Simulation summary

1. Mo2P2O [R-3m]: LDA D(E) averaged from about 0.2 eV below to about 0.2 eV above EF 0.564 states/eV per atom
2. MoTaSe₄ [C2/m], nanosheet, 1L nanosheet: PBE+D3(BJ) D(E) averaged from about 0.2 eV below to about 0.2 eV above EF 0.594 states/eV per atom
3. Al₂NiCo [P2₁], (100) surface, 13.7 Å thick film: PBEsol D(E) averaged from about 0.2 eV below to about 0.2 eV above EF 0.652 states/eV per atom
4. MoSiC₂ [P6₃mc]: PBEsol D(E) averaged from about 0.2 eV below to about 0.2 eV above EF 0.343 states/eV per atom
5. TiZrSi₂ [Pmn2₁], (100) surface, 3.7 Å thick film: LDA D(E) averaged from about 0.2 eV below to about 0.2 eV above EF 0.733 states/eV per atom
6. TaWN2 [P-6m2], (11-20) surface, 4.3 Å film: PBE D(E) averaged from about 0.2 eV below to about 0.2 eV above EF 0.911 states/eV per atom
7. MnRh [Pm-3m]: PBEsol D(E) averaged from about 0.2 eV below to about 0.2 eV above EF 0.787 states/eV per atom, degree of spin polarisation around EF 76.80 %, max. atomic spin moment ms 3.319 Bohr magnetons [lab value: MnRh (tetragonal CuAu (L1_0) type, P4/mmm): ordered moment = 2.3 μB (for Mn, 77 K, neutron diffraction)]
8. 4H-Ag [P63/mmc], (0001) surface, 7.2 Å film: PBE D(E) averaged from about 0.2 eV below to about 0.2 eV above EF 0.302 states/eV per atom
9. Co₂CaAs₂ [I4/mmm], (101) surface, 11.2 Å thick film: LDA D(E) averaged from about 0.2 eV below to about 0.2 eV above EF 0.819 states/eV per atom, degree of spin polarisation around EF 2.86 %, max. atomic spin moment ms 0.115 Bohr magnetons
10. PdSe₂ (palladium diselenide) [Pa3̄], (001) surface, 9.3 Å thick film: PBEsol (remark: doubtful) D(E) averaged from about 0.2 eV below to about 0.2 eV above EF 0.455 states/eV per atom
11. WMoSi₄ [Cmmm], (100) surface, 4.5 Å thick film: LDA D(E) averaged from about 0.2 eV below to about 0.2 eV above EF 0.753 states/eV per atom
12. AlB₂ (aluminium diboride) [P6/mmm], (112̄0) surface, 12.0 Å thick film: PBEsol D(E) averaged from about 0.2 eV below to about 0.2 eV above EF 0.163 states/eV per atom